{"compound": "Hf2WPd", "space_group": "P4/mmm, No. 123", "method": "DFT (r2SCAN)", "calculated band gap E_g [eV]": 0.0}
{"compound": "NiAs-type TiSe", "system": "+2% biaxial strain in the (11-20) plane", "method": "HISS", "calculated band gap E_g [eV]": 0.0}